Calculated properties

Crystal & Space group & Functional & Result \\
\hline
BaWS4 & #88 & r2SCAN+rVV10 & calculated band gap Eg 1.73 eV \\
LuCr2Mo5O12 & #1 & r2SCAN+U & K0 198 GPa \\